DFT-LDA run on SnGePb (P3m1) finished: volume per atom = 30.4 A^3/atom